| Formula | Space group | Functional | Largest on-site spin moment [μ_B] |
|---|---|---|---|
| W3CrCu2B | Fd-3m | GGA-PBE | 0.590 |